LDA predicts that TiZrBa2O6 [Amm2, No. 38] (+2.25% [010]/[100] shear strain) has an avg. NN distance rNN of 2.109 Å, a min. O–1NN distance of 1.849 Å and a maximum first-shell O–neighbour separation r_max of 2.102 Å. PBEsol predicts that As2AlNP2 [P3m1, No. 156] (remark: without LO-TO splitting) has a highest Γ-point phonon frequency of 496 1/cm. revPBE gives 6H-SiC (initial structure: P63mc, variant 2) (remark: doubtful: it includes the strain energy of another functional's geometry) a total energy per atom referenced to the zinc-blende (B3) structure of -0.38 meV/atom. PBEsol predicts that ZnMgO2 [Pmc21, No. 26] (-2% [100] uniaxial strain) has a wavenumber of the lowest-lying optical phonon at the Brillouin zone centre (negative if imaginary) of 91.41 1/cm. PBEsol predicts that Al5Co [R-3c, No. 167] has a DOS within ~0.4 eV of EF of 0.563 states/eV per atom. PBEsol predicts that FeSb2 [I4/mcm, No. 140] (remark: not the ground state) has a net magnetization of 0.6 Bohr magnetons per atom. PET-OMAD-S (machine-learned potential) predicts that In3AlSb4 [Cm] (Cm order with 38% unlike pairs) has a ΔE relative to the Cm ordered structure (42% unlike pairs) of -0.061 meV/atom. MACE-MPA-0 (machine-learned potential) predicts that ScGaCu2O4 [P-3m1, No. 164] has a c44 of 25.57 GPa. PBEsol gives Sn2Au [Fm-3m, No. 225] a DOS within ~0.2 eV of EF of 0.537 states/eV per atom. PBEsol predicts that SnZnO3 [C2/m, No. 12] (+1.2% [010] uniaxial strain) has an a-axis length of 12.77 Å, a b of 3.273 Å, a c-axis lattice parameter of 6.053 Å, a calculated density of 6.282 g/cm3, an avg. NN distance rNN of 1.959 Å and a min. O–1NN distance of 1.914 Å. SevenNet-l3i5 (machine-learned potential) predicts that OsCaO3 [I4/mcm, No. 140] has a mean atomic volume of 12 Å3/atom. LDA predicts that Pd2Se3S [Pc] (at 2 GPa) has a DOS within ~0.4 eV of EF of 0.558 states/eV per atom.